Calculated properties

HISS run on near-interface oxygen vacancy in a-Al2O3/a-SiO2, 3.0 Å from interface 2 in a-SiO2, coordinated by 2 Si (remark: one site in one model; not converged with the cell's size; the same calculation in HSE06 missed its lab check) finished: (+2/0) charge transition level above the VBM of amorphous Al2O3 = 2.96 eV